| formula | case | method | remark | r(C···H) of the scissile bond in the transition structure [Å] | abs(ν_imag) at the TS, rigid slab [cm^-1] | Q_ads^TS (Bader, net) [e] | ΔE_ZPE‡ for the forward reaction [eV] |
|---|---|---|---|---|---|---|---|
| CH2CCHC* → CH2CCC* + H* on Co/Si-terminated CoSi2(110) | - | rev-vdW-DF2 | - | 1.66 | 856 | -2.04 | -0.16 |
| reaction Ir(acac)(CO)2* → Ir(CH3C(O)CHC(CH2)O)(CO)2* + H* on Ir(100) | acac: acetylacetonate | rev-vdW-DF2 | it probably has a faster way to split | 1.31 | 314 | -0.25 | -0.12 |
| cleavage of CH3C(CH2)OH* into CH3C(CH)OH* and H* on Al/Cu-terminated η2-CuAl(001) (setting with b shortest and a longest) | - | rev-vdW-DF2 | - | 1.42 | 913 | -1.12 | -0.17 |
| cleavage of H from cyclo[CCH2CHCHCHCHCH2CH]*, yielding cyclo[CCCH2CHCHCHCHCH2]* and H*, on the (101) facet of Al/Cu-terminated θ-CuAl2 | - | rev-vdW-DF2 | - | 1.57 | 1149 | -1.41 | -0.17 |
| reaction chd* → cyclo[CH2CHCHCHCHCH]* + H* on Ru(0001) precovered with 2.0 CH2CHCHCH2 per nm² | 1.02 nm² cell, chd: 1,3-cyclohexadiene | rev-vdW-DF2 | the barrier may be too high, as the path starts above the reactants' lowest state | 1.38 | 501 | -0.51 | -0.13 |
| reaction Rh(CH2CHCHCH2)(Cp)* → Rh(CH2CHCHCH)(Cp)* + H* on Rh(111) precovered with 5.7 NH per nm² | slab area 1.57 × 10⁻¹⁴ cm² per cell | rev-vdW-DF2 | - | 1.50 | 864 | -0.36 | -0.16 |
| CH2C(C)CC* → CHC(C)CC* + H* on Al/Ru-terminated RuAl(110) | - | rev-vdW-DF2 | - | 1.67 | 878 | -2.15 | -0.18 |
| the reaction CH3CH(CH2)NC(CH2)NCH(CH3)CH3* → CH3CH(CH3)NC(CH2)NCH(CH2)CH2* + H* on Ni/Si-terminated NiSi(010) (axes b < a < c) | - | rev-vdW-DF2 | - | 1.69 | 779 | -2.20 | -0.15 |
| CH3CH(CH3)OH* dissociation to CH3C(CH3)OH* + H* on CH2CHCH2/Mo(110) with 2.7 CH2CHCH2 species/nm² | slab area 1.12 × 10⁻¹⁴ cm² per cell | rev-vdW-DF2 | - | 1.55 | 977 | -0.41 | -0.21 |
| the reaction CHC* → C2* + H* on Al-terminated NiAl(100) | - | rev-vdW-DF2 | - | 1.85 | 634 | -2.56 | -0.12 |